{"compound": "Ba1 Co1 N1", "space_group": "Cmcm, No. 63", "method": "r2SCAN", "formation energy with respect to competing phases [meV/atom]": 22, "electronic DOS g(EF) [per eV per atom]": 0.04}
{"compound": "trimanganese silicide (Mn3Si)", "space_group": "Pm-3m, No. 221", "method": "r2SCAN", "formation energy with respect to competing phases [meV/atom]": 51, "electronic DOS g(EF) [per eV per atom]": 0.45}
{"compound": "Ga2IrO6", "space_group": "P21212", "method": "r2SCAN", "remark": "with spin-orbit coupling", "formation energy with respect to competing phases [meV/atom]": 111}
{"compound": "Ga1 S3 Sr1", "space_group": "C2, No. 5", "method": "r2SCAN", "formation energy with respect to competing phases [meV/atom]": 35}